{"formula": "SbO(PO₄)", "sg": "#15", "case": "face: (1 1 0)", "xc": "a search for surface states (r²SCAN)", "calculated energy gap at the crystal face [eV]": 1.72}
{"formula": "InAlP₂", "sg": "#31", "case": "face: (1 1 0)", "xc": "a search for surface states (r²SCAN)", "calculated energy gap at the crystal face [eV]": 1.67}